Crystal  System  Theory  Remark  log10 θ_eq of the intact molecule at 250 °C, neglecting reactions
methylated amorphous SiO₂ with 2.8 Si-CH₃/nm² and 1.4 OH/nm² (model of SiOCH)  1-octanethiol adsorbed, surface cell area 2.90 nm², p = 10 Pa  transition-state theory on optB88-vdW//r²SCAN+rVV10  not checked against measurements; one patch of a glass that a learned potential made; the slab may have a lower form  -4.6
bare Cu(111)  tricarbonyl(2,3-dimethylbutadiene)ruthenium adsorbed on a full inhibitor layer of butanethiol (bound by BuSH → C4H9S* + ½ H2; 6.1 per nm²), less one molecule per cell,, 1.48 nm² cell, gas at 10 Pa  transition-state theory on r²SCAN+rVV10  not checked against measurements; with estimated vibrations  -9.5